Calculated properties

According to r2SCAN+rVV10, 2H-MoTe2 (space group P63/mmc) with F replacing 1% of the Te atoms (2.6×10²⁰ cm⁻³) (bulk layered crystal, periodic array of neutral dopants, at the undoped r2SCAN+rVV10 lattice, a competing form, site symmetry 3m) (remark: not checked against measurements) has an energy relative to the preferred form with site symmetry m of 0.17 eV, an average F nearest-neighbor distance of 2.281 Å, a displacement Δr of F relative to the host lattice site of 0.60 Å and a total magnetic moment per dopant of 0.95 μ_B. According to r2SCAN, beta-Ga2O3 (C2/m) containing 1.6×10²¹ vanadium atoms per cubic centimeter in place of 4.17% of its gallium atoms (periodic array of neutral dopants, site beside 6 O, at the undoped r2SCAN lattice, a competing form, moved to the site beside 4 O, site symmetry m) (remark: not checked against measurements) has an energy relative to the preferred form with site symmetry m of 0.74 eV, an average V nearest-neighbor distance of 1.885 Å, a minimum nearest-neighbour distance of V of 1.848 Å, a max. V NN distance of 1.905 Å, a displacement Δr of V relative to the host lattice site of 0.12 Å and a total magnetic moment per dopant of 2 μ_B.